{"formula": "β-phase Si3N4(0001) with NH2 at 6.0 and NH at 6.0 per nm², following replacement of 6.0 NH2 per nm² with Cl", "case": "one impact of a neutral 50 eV Ar atom, straight down the normal, aimed 0.08 Å off the H atom sitting 0.7 Å above the top and 0.49 Å off the N atom sitting 0.1 Å below the top, slab at 0 K", "xc": "r2SCAN molecular dynamics", "remark": "one trajectory, not a mean", "greatest recoil energy of any of the slab's N atoms [eV]": 12.28, "greatest recoil energy of any of the slab's H atoms [eV]": 4.69, "greatest recoil energy of any of the slab's Cl atoms [eV]": 1.42}